Calculated properties

Calculations on Au_Zn in La13Zn2 (P-1) (1 of 4 replaced) with BLYP yield a DOS near EF (about ±0.4 eV) of 1.467 states/eV per atom.